1. gas-phase reaction NbF4(OMe) → NbF4 + OMe: PBE0-D3(BJ) Nb-O distance to the leaving ligand in the reactant 1.845 Å, total Wiberg-Mayer bond order to the leaving ligand 1.09, relaxed force constant of the bond that breaks 491 N/m, Bader charge on the leaving ligand in the reactant -0.48 e, electronic dissociation energy to unrelaxed fragments 475 kJ/mol
2. gas-phase reaction NbCl4(OtBu) → NbCl4 + OtBu: PBE0-D3(BJ) Nb-O distance to the leaving ligand in the reactant 1.782 Å, total Wiberg-Mayer bond order to the leaving ligand 1.29, relaxed force constant of the bond that breaks 514 N/m, Bader charge on the leaving ligand in the reactant -0.36 e, electronic dissociation energy to unrelaxed fragments 473 kJ/mol